First-principles data

crystal, space group, system, method, result
hafnium silicate, I-4m2, "(100) slab, 5.6 Å film", GGA-PBE, mean distance to the nearest neighbour 1.773 Å; distance between the film's outermost nuclei 4.675 Å; shortest distance between two atoms 1.629 Å
NiAgCu4, Cm, "(010) slab, 7.4 Å film", GGA-PBE, mean distance to the nearest neighbour 2.516 Å; distance between the film's outermost nuclei 5.869 Å; shortest distance between two atoms 2.463 Å
Ag3In, P-3m1, "(10-10) slab, 10.4 Å film", r²SCAN, mean distance to the nearest neighbour 2.859 Å; distance between the film's outermost nuclei 8.643 Å; shortest distance between two atoms 2.843 Å
TaNbMo2Se8, -, sheet, GGA-PBE, mean distance to the nearest neighbour 2.566 Å; height between the outermost atoms 3.361 Å; lattice constant a 6.813 Å; lattice constant b 11.81 Å; mean distance from Nb to its 6 nearest neighbours 2.597 Å; mean distance from Ta to its 6 nearest neighbours 2.589 Å
γ-titanium aluminide, P4/mmm, "(101) slab, 4.6 Å film", r²SCAN, mean distance to the nearest neighbour 2.760 Å; distance between the film's outermost nuclei 2.366 Å; shortest distance between two atoms 2.706 Å
ZnCd3Se4, I-42m, "sheet, 1 layer", PBE+D3(BJ), mean distance to the nearest neighbour 2.631 Å; height between the outermost atoms 3.110 Å; lattice constant a 6.180 Å
tetragonal strontium hafnate, I4/mcm, "(100) slab, 5.8 Å film", GGA-PBE, mean distance to the nearest neighbour 2.101 Å; distance between the film's outermost nuclei 4.753 Å; shortest distance between two atoms 1.935 Å
Ti2HfCN2, I4/mmm, "(110) surface, 4.4 Å film", GGA-PBE, mean distance to the nearest neighbour 2.101 Å; distance between the film's outermost nuclei 2.305 Å; shortest distance between two atoms 2.047 Å